According to r2SCAN on HSE06 geometries, an interstitial H atom adjacent to an interstitial N atom in monoclinic hafnia in P2₁/c, no. 14 (charge -1, spin 1/2, about C1 symmetry, nucleus: N with 1 H at 1.01 Å and 3 Hf at 2.21 to 2.32 Å, part of the defect and with the most spin) (remark: this charge is never the stable one) has a ∫(ρ↑ − ρ↓) dV over the atom's Voronoi cell of 0.546 electrons.
According to RPBE, a dangling bond of N3≡Ga• type near the GaN(1-100)/Si₃N₄ interface (0.7 Å into the GaN from interface 1, total charge 0, reaction: Ga• + H2 → Ga-H + H) (remark: one path at one site in one model; the end was held apart, and is no minimum; not checked against measurements) has a ΔE = E_final − E_initial of 1.28 eV.